DFT results

crystal  space group  case  method  remark  defect formation enthalpy ΔH_f [eV]
t-ZrO2  -  neutral vacancy on the zirconium sublattice, O-rich case, periodic cell with 24 atoms  r2SCAN meta-GGA  doubtful  5.5
Sr2NbTiO6  P4/mmm  neutral vacancy on the oxygen sublattice (next to 2 Ti), 30-atom cell, μ_i = μ_i(pure element)  r2SCAN meta-GGA  -  6.6
Mg3ZnO4  Pm  neutral Zn-on-Mg antisite (site 2 of 3), 32-atom cell, from the pure elements  DFT (PBEsol)  -  2.4
NiH  Fm-3m  neutral interstitial boron atom, H-rich case, periodic cell with 32 atoms  r2SCAN+rVV10  doubtful: it includes the strain energy of another functional's geometry  1.1